Calculated properties

Crystal & Space group & Case & Theory & Density of states within about 0.4 eV of the Fermi energy [states/eV per atom] \\
\hline
trigonal Sc3Ir2Ga3 & P31m, trigonal & La_{Sc} defect, 1 in 9 & OFR2 & 0.519 \\
Ru3PdAl4 & Pmmm & neutral Ru-on-Al antisite (next to 6 Al and 8 Ru), 32-atom cell & r²SCAN+D3(BJ) & 0.491 \\